Crystal & Space group & Case & Functional & Remark & Result \\
\hline
PtPdNi$_2$ intermetallic & R3m, No. 160 & (11$\bar{2}$0)-oriented surface, slab thickness = 5.3 Å & DFT-HSE06 & - & D(E) averaged from about 0.2 eV below to about 0.2 eV above E$_F$ 0.273 states/eV per atom; near-E$_F$ spin polarization -4.77 %; largest local magnetic moment (spin contribution) 1.441 μ_B \\
Ba2MgUO6 & Fm-3m & - & HSEsol+SOC & - & calculated largest eigenvalue gap in the neighborhood of the Fermi level 3.669 eV; calculated HOMO-LUMO gap 3.669 eV \\
ZnWO$_4$ (zinc tungstate) & P2/c, No. 13 & - & DFT-HSE06 & - & calculated largest eigenvalue gap in the neighborhood of the Fermi level 4.413 eV; calculated HOMO-LUMO gap 4.413 eV \\
Hf$_6$CoPd$_2$ intermetallic & Amm2, No. 38 & (010)-oriented surface, slab thickness = 20.6 Å & DFT-HSE06 & - & calculated bandgap energy 0.00 eV \\
TaMo2ReSe8 & Pmm2 & - & rev-vdW-DF2 & - & D(E) averaged from about 0.4 eV below to about 0.4 eV above E$_F$ 0.448 states/eV per atom; largest local magnetic moment (spin contribution) 0.001 μ_B \\
Zr$_2$Ir$_2$AlGa$_3$ intermetallic & Cm, No. 8 & - & SevenNet-l3i5 (machine-learned potential) & - & G$_{Hill}$ 15.40 GPa; Hill-averaged Young's modulus 44.61 GPa; max. Γ phonon freq. (computed cell) 318.7 cm⁻¹; mixing enthalpy with respect to Cmcm ZrIrGa$_2$ and Cmcm ZrIrAl$_2$ -10.83 meV atom⁻¹; VRH Poisson's ratio 0.448; speed of sound (longitudinal, polycrystalline) 4.093 km/s \\
Ti2RhSi2 & P4/mbm & (100) surface, 6.1 Å film & DFT-r2SCAN & - & surface energy γ 2.37 J/m² \\
Sr$_2$Ag$_3$In$_6$ intermetallic & P31m, No. 157 & V$_{\mathrm{In}}^{0}$ (10-fold site), 33 atoms per supercell, pure elements as reference & r2SCAN+D3(BJ) & doubtful: it includes the strain energy of another functional's geometry & defect formation energy 1.39 eV \\
MoNiAl10 & R-3 & Co substituting for Ni, 1 in 4 & DFT-r2SCAN & - & substitution energy E$_{sub}$ 0.00 eV \\
Ni3Cu & R-3m & (11-20) surface, 7.4 Å film & DFT-PBEsol & - & average nearest-neighbor distance ⟨d$_{NN}$⟩ 2.375 Å; slab thickness between the outermost nuclei 6.150 Å; minimum distance between any two atoms 2.340 Å \\
chalcopyrite copper gallium selenide & - & Ni$_{\mathrm{Ga}}$, 1 in every 10 substituted & DFT-r2SCAN & - & M$_{tot}$ per cell 2.918 μ_B; largest local magnetic moment (spin contribution) 1.301 μ_B \\
TiV$_6$Mo$_5$ intermetallic & - & (010) slab, thickness ≈ 13 Å, indexed as {110} in the underlying cubic cell, W substituted for the outermost V & DFT-PBEsol & - & workfunction 4.90 eV \\
PtNi$_3$ intermetallic & R$\bar{3}$m, No. 166 & (10$\bar{1}$0)-oriented surface, slab thickness = 6.0 Å & DFT-r2SCAN & - & surface energy γ 2.07 J/m² \\
Ba$_2$CaCu$_2$ZnO$_6$ & P4/mmm, No. 123 & (101)-oriented surface, slab thickness = 3.7 Å & EV93 & - & D(E) averaged from about 0.2 eV below to about 0.2 eV above E$_F$ 0.483 states/eV per atom \\
manganese aluminum silicide (Mn$_2$AlSi) & P4/mmm, No. 123 & - & DFT-PBEsol & - & lattice parameter a 2.875 Å; length of lattice vector c 5.578 Å \\
Ca$_2$Zn$_2$Bi$_3$ intermetallic & P$\bar{1}$, No. 2 & - & DFT (LDA) & - & D(E) averaged from about 0.4 eV below to about 0.4 eV above E$_F$ 0.198 states/eV per atom \\
Pb$_2$Sn$_4$S$_3$Se$_3$ & P3m1, No. 156 & - & DFT-r2SCAN & - & lattice parameter a 4.213 Å; length of lattice vector c 20.66 Å \\
zirconium cobalt germanide (ZrCoGe) & P4/nmm, No. 129 & - & DFT-PBEsol & - & D(E) averaged from about 0.2 eV below to about 0.2 eV above E$_F$ 0.876 states/eV per atom; G$_{Hill}$ 89.65 GPa; Hill-averaged Young's modulus 227.8 GPa; elastic constant C$_{11}$ 251.4 GPa; elastic constant C$_{12}$ 133.9 GPa; elastic constant C$_{13}$ 106.3 GPa \\
magnesium cadmium sulfide (MgCdS$_2$) & Pmmn, No. 59 & P$_{\mathrm{S}}$ (next to 4 Cd and 2 Mg), 1 in every 16 substituted & DFT-HSE06 & - & calculated largest eigenvalue gap in the neighborhood of the Fermi level 1.700 eV; calculated HOMO-LUMO gap 0.000 eV \\
Pt$_9$AlSn$_2$ intermetallic & P4/mmm, No. 123 & - & DFT-PBEsol & - & D(E) averaged from about 0.4 eV below to about 0.4 eV above E$_F$ 0.405 states/eV per atom \\
Sc$_2$Ni intermetallic & Fd$\bar{3}$m, No. 227 & - & DFT-HSE06 & doubtful: it includes the strain energy of another functional's geometry & ΔE$_f$ -0.37 eV atom⁻¹ \\
Cs$_2$SrMgBi$_2$ intermetallic & P$\bar{4}$m2, No. 115 & - & DFT-PBEsol & doubtful & hole conductivity effective mass (directional harmonic mean) 0.793 mₑ \\
calcium nickel indium antimonide (Ca$_2$Ni$_4$InSb$_3$) & P$\bar{4}$m2, No. 115 & - & DFT (LDA) & - & D(E) averaged from about 0.4 eV below to about 0.4 eV above E$_F$ 0.574 states/eV per atom \\
Ge3P4 & P-43m & - & DFT-r2SCAN & - & calculated largest eigenvalue gap in the neighborhood of the Fermi level 0.397 eV; calculated HOMO-LUMO gap 0.397 eV \\
BaCu$_2$SnSe$_4$ (BCTSe) & Ama2, No. 40 & Ga$_{\mathrm{Sn}}$, 1 in every 4 substituted & MACE-MPA-0 (machine-learned potential) & - & substitution energy E$_{sub}$ -0.53 eV \\
hafnium titanium sulfide (Hf$_3$Ti$_2$S$_{10}$) & C2/m, No. 12 & freestanding sheet, layer count 1 & DFT-r2SCAN & doubtful: it includes the strain energy of another functional's geometry & ΔE$_f$ -1.68 eV atom⁻¹ \\
manganese palladium oxide (MnPd$_2$O$_6$) & P$\bar{3}$1m, No. 162 & - & rev-vdW-DF2 & - & bulk modulus B 70 GPa \\
WMo5N6 & R32 & - & HSEsol & - & D(E) averaged from about 0.4 eV below to about 0.4 eV above E$_F$ 0.431 states/eV per atom \\
Fe2Co4SiGe3 & Pmm2 & - & DFT-r2SCAN & - & magnetic moment per atom 0.64 μB per atom \\
Ba2OHI & C2/m & (100) surface, 6.1 Å film & r2SCAN+D3(BJ)-ATM & - & E$_{vac}$ − E$_{VBM}$ 5.24 eV \\
Pt$_2$Ag intermetallic & P2$_1$/m, No. 11 & - & DFT (LDA) & doubtful: it includes the strain energy of another functional's geometry & ΔE$_f$ 0.02 eV atom⁻¹ \\
Fe4Co3 & R-3m & (0001) surface, 17.0 Å film & HSEsol & doubtful: it includes the strain energy of another functional's geometry & surface energy γ 2.65 J/m² \\